Simulation summary

shorted MIM capacitor with a wurtzite Al₀.₆₇Sc₀.₃₃N(0001) dielectric and Pt(111) electrodes, 8 cation planes thick, ordered alloy with zigzag chains of the rarer cation, fcc Pt strained to fit the film, single domain, with 1/3 F added for each outermost cation at its top interface / TASK on r2SCAN+rVV10 geometries (remark: not checked against measurements; an interface reacted; such voltages were far off in lab checks, mostly with the wrong sign) / built-in potential difference at zero D field (electron SBH, top minus bottom) -0.54 V
ferroelectric o-phase (Pca21) HfO₂ (111) layer between two grounded Ru (0001) contacts, 6 cation planes thick, hcp Ru strained to fit the film, abrupt single-domain model, polarization counted from cubic fluorite, with 1/2 O added for each outermost cation at its top interface / r2SCAN+rVV10 (remark: not checked against measurements; such voltages were far off in lab checks, mostly with the wrong sign) / built-in potential difference at zero D field (electron SBH, top minus bottom) 0.43 V
short-circuited TaN(111)/Hf₀.₅Zr₀.₅O₂(001)/TaN(111) capacitor with a polar Pca2_1 film and Ta-terminated electrodes, 8 cation planes thick, ordered alloy, rock-salt TaN strained to fit the film, abrupt single-domain model, polarization counted from cubic fluorite, with 1/2 O added and 1/2 H added for each outermost cation at its top interface / PBEsol on r2SCAN+rVV10 geometries (remark: not checked against measurements; an electrode reconstructed; a band edge may be pinned at the Fermi level; such voltages were far off in lab checks, mostly with the wrong sign) / built-in potential difference at zero D field (electron SBH, top minus bottom) -0.42 V
short-circuited TiN(111)/HfO₂(001)/TiN(111) capacitor with a polar Pca2_1 film and Ti-terminated electrodes, 8 cation planes thick, rock-salt TiN strained to fit the film, abrupt single-domain model, polarization counted from cubic fluorite, with 1 O added for each outermost cation at its top interface / LDA on r2SCAN+rVV10 geometries (remark: not checked against measurements; such voltages were far off in lab checks, mostly with the wrong sign) / built-in potential difference at zero D field (electron SBH, top minus bottom) 0.02 V
a shorted capacitor of polar (Pca21) HfO2 (001) between W(110) electrodes, 8 cation planes thick, bcc W strained to fit the film, abrupt single-domain model, polarization counted from cubic fluorite, with 1 O added for each outermost cation at its top interface / TASK on r2SCAN+rVV10 geometries (remark: not checked against measurements; such voltages were far off in lab checks, mostly with the wrong sign) / built-in potential difference at zero D field (electron SBH, top minus bottom) -0.04 V
ferroelectric o-phase (Pca21) Hf₀.₅Zr₀.₅O₂ (001) layer between two grounded W (110) contacts, 8 cation planes, ordered alloy film, bcc W strained in-plane to the film, monodomain with abrupt interfaces, P from cubic fluorite, top electrode's first atomic layer swapped entirely for Mo / TASK on r2SCAN+rVV10 geometries (remark: not checked against measurements; such voltages were far off in lab checks, mostly with the wrong sign) / built-in potential difference at zero D field (electron SBH, top minus bottom) -0.17 V
ferroelectric o-phase (Pca21) ZrO₂ (001) layer between two grounded Mo (110) contacts, 8 cation planes thick, bcc Mo strained to fit the film, abrupt single-domain model, polarization counted from cubic fluorite, with 1/2 O added and 1/2 H added for each outermost cation at its top interface / TASK on r2SCAN+rVV10 geometries (remark: not checked against measurements; such voltages were far off in lab checks, mostly with the wrong sign) / built-in potential difference at zero D field (electron SBH, top minus bottom) -0.10 V
a shorted capacitor of polar (Pca21) Hf0.5Zr0.5O2 (001) between RuAl(110) electrodes, 8 cation planes thick, ordered alloy, CsCl-type RuAl strained to fit the film, abrupt single-domain model, polarization counted from cubic fluorite, with 1/2 F added for each outermost cation at its top interface / PBEsol on r2SCAN+rVV10 geometries (remark: not checked against measurements; such voltages were far off in lab checks, mostly with the wrong sign) / built-in potential difference at zero D field (electron SBH, top minus bottom) 0.13 V